Computed values

Task: estimate the transition-state theory on PBEsol with r²SCAN+rVV10's prefactor result for a single Mo adatom on monolayer MoSe2 (remark: the same calculation in r2SCAN+rVV10 missed its lab check on barriers; assumes that the spin changes freely along the path; functionals disagree on its spin).
Answer: per-path rate constant for hopping in the lowest-barrier direction at 25 °C 13000 s⁻¹, per-path rate constant for hopping in the lowest-barrier direction at 100 °C 580000 s⁻¹, per-path rate constant for hopping in the lowest-barrier direction at 250 °C 4.6e+07 s⁻¹ and per-path rate constant for hopping in the lowest-barrier direction at 400 °C 5.1e+08 s⁻¹

Task: estimate the r²SCAN on r²SCAN+rVV10 geometries result for an O atom (bonded to Os; one of 4 alike) of gaseous osmium tetroxide (OsO4) (isolated molecule).
Answer: ground-state q_Bader(O) -0.63 e and Bader charge of O with the core hole (hole charge included) -0.38 e

Task: estimate the transition-state theory on optB88-vdW//r²SCAN+rVV10 result for MoO2Cl2 adsorbed on a full inhibitor layer of iodoethane (bound by EtI + H* → C2H5* + HI; 4.5 per nm²) on amorphous Al2O3 with 7.2 OH per nm² (1.11 nm² cell) (remark: not checked against measurements; one patch of a glass that a learned potential made; the slab has a lower form; with estimated vibrations).
Answer: activation energy for molecular desorption from the Arrhenius equation at 400 °C 1.02 eV, log10 of the rate coefficient for molecular desorption in s⁻¹ at 250 °C 8.2, log10 of the rate coefficient for molecular desorption in s⁻¹ at 400 °C 10.4 and log10 of the rate coefficient for molecular desorption in s⁻¹ at 550 °C 11.8

Q: What does r²SCAN+rVV10//rev-vdW-DF2 give for the elementary step cyclo[CH2CH2CH2CH2CH2]* → cyclo[CH2CH2CH2CH2CH]* + H* on the Mo(111) surface (remark: not checked against measurements)?
A: The reaction energy E_rxn, non-interacting separate adsorbates is -0.52 eV.

Q: What does scalar-relativistic r²SCAN give for an isolated pair of neutral Li and Re atoms (lowest electronic state found)?
A: The excitation energy from the lowest to the next electron configuration found at 0.9 Å is 0.93 eV, the excitation energy from the lowest to the next electron configuration found at 1 Å is 0.94 eV, the excitation energy from the lowest to the next electron configuration found at 1.1 Å is 0.86 eV, the excitation energy from the lowest to the next electron configuration found at 1.2 Å is 0.89 eV, the excitation energy from the lowest to the next electron configuration found at 1.3 Å is 0.76 eV and the excitation energy from the lowest to the next electron configuration found at 1.4 Å is 0.35 eV.

Q: What does rev-vdW-DF2 give for Ru substituting for one Al atom at a depth of 4.2 Å in Al/Ni-terminated NiAl(110) (remark: this method missed its lab check on pure metals)?
A: The substitution energy of Ru for Al relative to bulk Ru and bulk Al is 2.05 eV.

Q: What does GGA-PBEsol give for the Si vacancy on Hf/Si-terminated FeB-type HfSi(110) (ideal cut) (remark: the same calculation in r2SCAN missed its lab check on pure metals' adatoms; a lower path may exist; another, rearranged cut of this plane is lower; this ideal face wouldn't be stable in equilibrium)?
A: The E_m (∥ [001]) is 2.43 eV, the effective diffusion barrier along [001], formation energy plus migration barrier, stoichiometric crystal at 300 °C is 4.61 eV, the E_m⊥, migration barrier perpendicular to the [001] direction is 2.56 eV and the Q_⊥ (E_f + E_m) for diffusion perpendicular to [001], stoichiometric crystal at 300 °C is 4.74 eV.

Q: What does a mean-field microkinetic model on r²SCAN+rVV10//rev-vdW-DF2 (worse than guessing on published processes) give for thermal ALD of Rh on Rh(211) from [RhCl(CO)2]2, then SiH4 (doses: 10 Pa for 2 s then 100 Pa for 10 s, with 5 s purges) (remark: this model missed its lab check; every site acts as a step edge in the model; the model has no sink for the precursor's carbon, so any that stays limits growth; some by-products' volatility is assumed; saturation is unsure, as dense layers rebuild the surface; the slab's lower magnetic state isn't used; unlimited, CVD-like growth from an endless supply of gas, with solid Rh2Si favoured)?
A: The net growth per cycle (GPC) of Rh at 200 °C is 42 atoms/nm².

Task: estimate the RPBE on r²SCAN+rVV10 geometries result for one hafnium atom on an unsupported 1H-phase WSe2 monolayer with one selenium vacancy on the upper side (remark: the same calculation in r2SCAN+rVV10 missed its lab check).
Answer: E_b at the lowest-energy site, relative to the free atom (positive = bound) 5.37 eV, energy of the transition state for crossing the sheet, with the free atom as zero -1.08 eV, energy at the most stable site relative to an adatom on the pristine sheet -4.39 eV and transition-state energy for passing through the sheet, relative to an adatom on the pristine sheet -0.09 eV

Q: What does PBE0-D3(BJ) give for gaseous W((CH3)3CN)2(N(CH3)2)2?
A: The dipole moment μ is 0.39 D, the HOMO energy (E_HOMO) is -5.62 eV, the calculated HOMO/LUMO gap, ΔE(H-L) is 5.32 eV, the vibrational energy at 0 K is 1094.7 kJ/mol and the absolute entropy at 298 K and standard pressure is 689 J/(mol K).

Q: What does r²SCAN give for Co substituting for Cu at the (101)[010] symmetric tilt grain boundary in θ-CuAl2 (1.08 solute atoms per nm²) (remark: not checked against measurements; a lower structure of the clean boundary exists)?
A: The E_seg (best site, relative to the matching site in bulk CuAl2, negative if bound) is -0.20 eV.

Task: estimate the HISS result for H_i defect in amorphous In-Ga-Zn oxide, cation ratio In:Ga:Zn = 4:2:3 (mean over samples) (remark: a learned potential made the glass; not checked against measurements).
Answer: conduction band minimum minus the (+1/-1) transition level from the lowest formation energy over sites in each charge state (only the hydride included for -1) -0.60 eV

Task: estimate the r²SCAN ΔSCF on r²SCAN+rVV10 geometries result for a surface Co atom (bonded to 7 Si, and to Cl of the adsorbate; 0.5 Å below the adsorbate-free surface's top heavy atom; one of 2 alike) beside reacted SOCl2 (split into OS (on Co and Si) and 2 × Cl (on Co and Si)) on Si-terminated bare CoSi2(111) surface (outermost trilayer Si-Co-Si) (coverage 0.91 per nm²) (remark: its lab check passed, but had no case like this; other products may be lower).
Answer: Co 2p3/2 binding energy shift relative to the substrate peak -0.26 eV, initial-state term of ΔE_B(Co 2p3/2) relative to the substrate line -0.09 eV and final-state term of ΔE_B(Co 2p3/2) relative to the substrate peak -0.17 eV

Task: estimate the harmonic transition-state theory on RPBE//rev-vdW-DF2 result for the reaction CH2C(C)C(C)CHCHCC* → CH2C(C)C(C)CHCHC* + C* on Ru(0001).
Answer: log10 of the forward rate constant in s⁻¹ at 200 °C 2.6, log10 of the forward rate constant in s⁻¹ at 300 °C 4.4, log10 of the forward rate constant in s⁻¹ at 400 °C 5.6 and common logarithm of the rate constant of the back reaction in s⁻¹ per site, at 300 °C and unit coverages -0.6

Q: What does rev-vdW-DF2 give for the dissociation of Ta(NH2)Cl4* into Ta(NH2)Cl3* and Cl* on N-terminated ε-TaN(10-11) (remark: this method puts whole depositions too far uphill; a bond is so stretched that an adsorbate may be little more than its pieces)?
A: The reaction energy E_rxn, non-interacting separate adsorbates is -1.28 eV.

Q: What does HSE06 on r²SCAN geometries give for an H atom (neighbours In at 1.83 Å (which has 4 O), In at 2.06 Å (5 O), In at 2.10 Å (4 O); nearest O at 2.42 and 2.56 Å; H at 2.29 Å) at an O vacancy holding two H (charge 0; as two H on metals; the missing O was bonded to 3 In; nearest metals In at 2.0 Å, In at 2.1 Å, In at 2.3 Å, In at 2.8 Å and In at 3.3 Å) in amorphous In-Zn oxide (In:Zn = 5:1) (remark: such values missed their lab check, which had only other elements; a learned potential made the glass; the sign means little, as η is near 1)?
A: The C_Q(²H) is 0.046 MHz and the quadrupolar asymmetry is 0.94.

Q: What does HSE06 on r²SCAN geometries give for an O atom (bonded to 1 In, 1 Ga and 2 Zn; 2.76 Å from the defect) at interstitial H (charge -1; as H on metal; nearest metals Zn at 1.8 Å, Ga at 1.8 Å, In at 2.1 Å, In at 2.7 Å and Zn at 3.1 Å) in amorphous InGaZnO4 (remark: such values missed their lab check; a learned potential made the glass; usually not the lowest form at this charge)?
A: The nuclear quadrupole coupling constant C_Q of ¹⁷O is -3.24 MHz.

Task: estimate the ωB97X-D3(BJ) result for gaseous Hf(NMe2)2(NEtMe) (name: bis(dimethylamido)(ethylmethylamido)hafnium).
Answer: Hf–N distance (center to ligand) 2.035 angstrom, smallest N–Hf–N valence angle 116 deg and widest N–Hf–N angle 117 deg

Task: estimate the r²SCAN+rVV10 result for pseudomorphic Os on 1L-MoS2 (3 monolayers).
Answer: work function 4.54 eV, min. distance, first deposited layer to substrate sulfur atoms 2.30 angstrom, net Bader charge per atom of the first layer 0.06 e, absolute Hirshfeld spin moment per atom of the top layer 0.00 μ_B and surface-layer d-band centre with respect to the Fermi level -1.45 eV

Q: What does r²SCAN+rVV10//rev-vdW-DF2 give for the dissociation of adsorbed AlH2F into adsorbed AlH2 and F on the Al/Rh-terminated RhAl(110) surface (remark: this method puts whole depositions too far uphill)?
A: The reaction energy E_rxn, non-interacting separate adsorbates is 1.36 eV.

Q: What does B2GP-PLYP-D3(BJ)//ωB97X-D3(BJ) give for gaseous MoCpMe(CO)⁻ (doublet, anion of: carbonyl(cyclopentadienyl)(methyl)molybdenum)?
A: The ΔE_el(doublet → quartet) is 0.64 eV.

Q: What does DD-PBE0 give for one Cl atom replacing one O atom in amorphous In-Ga-Zn oxide (In:Ga:Zn atomic ratio 5:1:6) (at an O site originally bonded to Ga at 1.84 Å, In at 2.06 Å, In at 2.16 Å, Fermi level at the conduction band minimum, against ½Cl2 and ½O2) (remark: a learned potential made the glass; not checked against measurements; one site in one model; the ion has left its site, so it's more like an interstitial near a neutral vacancy)?
A: The energy required to form the defect in charge state -1 is 2.75 eV.

Task: estimate the r²SCAN+rVV10 result for a shorted MIM structure with cobalt-terminated CoAl(001) plates and a (001)-oriented P4mm BaTiO3 insulator (16 cation planes thick, ending in TiO2 below and BaO above, CsCl-type CoAl strained to fit the film, abrupt single-domain model, polarized toward the top interface, planes counted from the interface that the polarization points away from) (remark: not checked against measurements).
Answer: average Bader charge of the cations in cation plane 1 2.14 e, average Bader charge of the cations in cation plane 2 1.57 e, average Bader charge of the cations in cation plane 3 2.30 e, average Bader charge of the cations in cation plane 4 1.56 e, average Bader charge of the cations in cation plane 5 2.30 e and average Bader charge of the cations in cation plane 6 1.56 e

Q: What does transition-state theory on r²SCAN+rVV10 give for the reaction N-HfCl(NH2)2* + NH3 → N-Hf(NH2)3* + HCl (co-reactant's ligand exchange; following N-H* + HfCl4 → N-HfCl3* + HCl and then N-HfCl3* + NH3 → N-HfCl2(NH2)* + HCl and then N-HfCl2(NH2)* + NH3 → N-HfCl(NH2)2* + HCl; the grafted Hf is bonded to one N and three NH2 of the surface) on (0001) surface of β-Si3N4 covered by 6.0 NH2 and 6.0 NH per nm² (1.50 nm² cell) (remark: this method missed its lab check on barriers; the products lie above the transition state)?
A: The log10(rate/s⁻¹) per free site from the gas at 1 Torr, 100 °C is -3.8, the log10(rate/s⁻¹) per free site from the gas at 1 Torr, 200 °C is -2.5, the log10(rate/s⁻¹) per free site from the gas at 1 Torr, 300 °C is -1.7, the log10(rate/s⁻¹) per free site from the gas at 1 Torr, 400 °C is -1.0, the base-10 logarithm of the rate constant (s⁻¹) at 100 °C, with the adsorbed state as the initial state is 0.3 and the base-10 logarithm of the rate constant (s⁻¹) at 200 °C, with the adsorbed state as the initial state is 2.7.